DFT results

PBEsol predicts that tetragonal intermetallic Au2CuSn [P4/mmm] has a lowest optical-branch frequency at the BZ center (negative for an imaginary mode) of 23.24 cm⁻¹.
r2SCAN predicts that cubic ordered BaHf0.5Zr0.5O3 [Fm-3m] has a lowest optical-branch frequency at the BZ center (negative for an imaginary mode) of 53.94 cm⁻¹.